DFT results

Formula  Space group  System  Theory  Result
rhombohedral IrMo(10$\bar{1}$0) surface  R$\bar{3}$m  6.3 Å film  PBEsol  density of states within about 0.2 eV of the Fermi energy 1.060 states/eV per atom
rhombohedral C$_{2}$SiTa(11$\bar{2}$0) surface  R3m  9.6 Å film  r²SCAN  density of states within about 0.2 eV of the Fermi energy 0.209 states/eV per atom
iron mononitride (FeN)  -  (110)-cut slab, about 9 Å thick  revPBE  density of states within about 0.2 eV of the Fermi energy 0.664 states/eV per atom
ScV2N2Br  P-6m2  (11-20) surface, 7.8 Å film  PBE  density of states within about 0.2 eV of the Fermi energy 0.786 states/eV per atom
VNi2  -  (001) film, about 8 Å thick, with Pt for the outermost Ni  PBE  density of states within about 0.2 eV of the Fermi energy 1.075 states/eV per atom
TaNbAsP  Imm2  -  r²SCAN  density of states within about 0.2 eV of the Fermi energy 0.152 states/eV per atom; average band velocity magnitude at E$_{F}$ 3.380 10⁵ m/s
orthorhombic CoSiTi(001) surface  Pnma  13.8 Å film  PBE  density of states within about 0.2 eV of the Fermi energy 1.069 states/eV per atom
monoclinic CoGeNiSi(001) surface  P2$_{1}$/m  17.8 Å film  PBE  density of states within about 0.2 eV of the Fermi energy 0.566 states/eV per atom